Computed values

Crystal, Symmetry, System, Theory, Remark, Result
tetragonal NiCu₆Zn, P4/mmm, "neutral vacancy on the nickel sublattice (V_{Ni}), 32-atom simulation cell", HSE06 hybrid DFT, -, electronic density of states near the Fermi level (within about 0.4 eV) 0.264 states/eV per atom
Au₈Ag₃, -, "slab cut parallel to the (100) plane, slab thickness ca. 13 Å, Miller indices {510} referred to the underlying cubic lattice", DFT (PBEsol), -, work function φ 4.97 eV
triclinic AuCuSn₂, P1, "neutral antisite tin on the copper sublattice (Sn_{Cu}) (site 1 of 3), supercell size: 24 atoms, reference: pure elements", PET-MAD-S 1.6 (machine-learned potential), -, formation energy 0.73 eV
tetragonal CdHg₂S₃, I4̄m2, "neutral antisite mercury on the sulfur sublattice (Hg_{S}) (next to 4 Hg), 30-atom simulation cell", r2SCAN meta-GGA, -, average outward breathing displacement of the defect's nearest neighbours 0.264 Å; largest host-atom relaxation distance 0.319 Å
orthorhombic NaTl₃Br₄, Cmmm, "tellurium at the bromine position (Te_{Br}) (next to 2 Na and 4 Tl), dopant: Te, 12.5%", r2SCAN meta-GGA, "doubtful: the moment doesn't fit the electron count, so bands are partly filled on this k-mesh", total spin moment per cell 0.592 μB; largest local spin magnetic moment μ_spin 0.253 μB
La₅AgZn₄, -, "slab cut parallel to the (110) plane, ca. 8 Å thick, outermost silver exchanged for lithium", DFT (PBEsol), -, average distance from each atom to its closest neighbor 3.116 Å; vertical height h between the lowest and highest atoms 5.822 Å; separation between a replacement atom and the closest atom in the rest of the thin film 3.333 Å
monoclinic Fe₅Rh, C2/m, -, MACE-MPA-0 (machine-learned potential), -, polycrystalline shear modulus in the Voigt-Reuss-Hill approximation 83.39 GPa; Hill-averaged Young's modulus 217.9 GPa; Poisson's ratio (Hill) 0.307; longitudinal wave velocity of the polycrystalline aggregate 5.948 km s⁻¹; transverse sound velocity v_t of the polycrystalline aggregate 3.140 km s⁻¹; θ_D from the mean sound velocity 450.3 K
K2PtBr4, P4/mmm, "S substituting for Br, 1 in 16", r²SCAN+D3(BJ), -, total spin moment per cell 1 μB
tetragonal LaY₃Ag₂, P4/mmm, -, HSE06 hybrid DFT, -, electronic density of states near the Fermi level (within about 0.4 eV) 0.879 states/eV per atom
hexagonal Nb₆FeAs₂(101̄0) surface, P6̄2m, film 18.3 angstroms in thickness, SevenNet-0 (machine-learned potential), -, γ_surf 1.48 J m⁻²
tetragonal Co₄Ga₃Ge(110) surface, P4/mmm, film 10.0 angstroms in thickness, DFT (PBEsol), -, electronic density of states near the Fermi level (within about 0.2 eV) 0.602 states/eV per atom; degree of spin polarisation around E_F -2.31 %; largest local spin magnetic moment μ_spin 0.373 μB
trigonal Zr₃NbAl₂C₂(112̄0) surface, P3m1, film 8.1 angstroms in thickness, HSE06 hybrid DFT, doubtful: it includes the strain energy of another functional's geometry, γ_surf 2.27 J m⁻²
ScAgSe2, P212121, "(100) surface, 6.0 Å film", r2SCAN meta-GGA, -, IP 5.49 eV
monoclinic Sc₅SnTe₅(100) surface, C2/m, film 12.2 angstroms in thickness, DFT (PBEsol), -, γ_surf 1.08 J m⁻²
monoclinic Ti₅Ga, P2/m, -, DFT (PBEsol), doubtful: it relaxed to a cell whose proportions differ from the given one's by over 8%, cell volume per atom 16.0 Å3/atom
tetragonal ordered Mg₀.₂Zn₀.₈Rh, P4/mmm, -, r2SCAN meta-GGA, -, ΔE_f -0.44 eV atom⁻¹
Pd6Au4MgAl, Amm2, -, r2SCAN meta-GGA, -, mass density 12.97 g/cm3; average distance from each atom to its closest neighbor 2.683 Å; a 7.181 Å; cell length b 4.189 Å; unit-cell edge length c 12.58 Å; average distance between Al and its 12 nearest neighbours 2.765 Å
hexagonal ZrTe₂, P6₃mc, "free-standing 2D crystal, 3-layer stack", SOGGA, -, electronic density of states near the Fermi level (within about 0.2 eV) 0.331 states/eV per atom
hexagonal BaMg₆Ga₄, P6̄m2, "neutral vacancy on the magnesium sublattice (V_{Mg}) (12-fold site), 33-atom simulation cell", HSE06 hybrid DFT, -, electronic density of states near the Fermi level (within about 0.4 eV) 0.276 states/eV per atom
hexagonal Mn₆Ge₂P(101̄0) surface, P6̄2m, film 5.5 angstroms in thickness, DFT (PBEsol), -, γ_surf 2.21 J m⁻²
monoclinic CsBiO₂, C2/c, "antimony at the bismuth position (Sb_{Bi}), on 1 of 8 sublattice sites", HSE06 hybrid DFT, -, energy of substitution -0.77 eV
monoclinic Gd₂Cl₃, C2/m, "neutral vacancy on the gadolinium sublattice (V_{Gd}) (5-fold site), 30-site supercell, μ_Cl at the Cl-rich limit", DFT (PBEsol), -, formation energy -3.17 eV
hexagonal Au₂Sn₃(0001) surface, P6₃/mmc, film 19.7 angstroms in thickness, r2SCAN meta-GGA, doubtful, electronic density of states near the Fermi level (within about 0.2 eV) 0.382 states/eV per atom
tetragonal PdZrSb₂(100) surface, P4/nmm, film 8.5 angstroms in thickness, HSE12s+SOC, -, work function φ 4.49 eV
orthorhombic HfPd, Cmcm, "zinc at the palladium position (Zn_{Pd}), on 1 of 12 sublattice sites", HSE06 hybrid DFT, -, electronic density of states near the Fermi level (within about 0.4 eV) 0.498 states/eV per atom
trigonal ordered Cd₀.₂₅Zn₀.₇₅Se₀.₅Te₀.₅, P3m1, -, SevenNet-0 (machine-learned potential), -, ΔE_f -0.55 eV atom⁻¹
orthorhombic Cd₂YAg, Imm2, -, SevenNet-0 (machine-learned potential), -, cell volume per atom 22.4 Å3/atom
monoclinic K₂N₂F, C2/m, -, r2SCAN meta-GGA, -, a 6.946 Å; cell length b 3.785 Å; unit-cell edge length c 7.543 Å; mass density 2.270 g/cm3; average distance from each atom to its closest neighbor 2.065 Å; β angle of the conventional unit cell 112.6 °
Pt2S2SeTe, Cm, "neutral S-on-Pt antisite (next to 3 S, 1 Se and 2 Te), 36-atom cell", vdW-DF2, -, electronic density of states near the Fermi level (within about 0.4 eV) 0.228 states/eV per atom
Sc6AgTe2, P-62m, -, HSE06 hybrid DFT, -, electronic density of states near the Fermi level (within about 0.2 eV) 0.718 states/eV per atom
cubic Ni₇Sn, Fm3̄m, "neutral interstitial nitrogen atom (Nᵢ), 32-site supercell, μ_Sn at the Sn-rich limit", r2SCAN meta-GGA, -, formation energy 0.32 eV
monoclinic Ti₂Pt₃S₅Se₅, Cm, "free-standing 2D crystal, layer number N = 1", HISS, doubtful: this k-mesh is coarse for a metal, IP 6.58 eV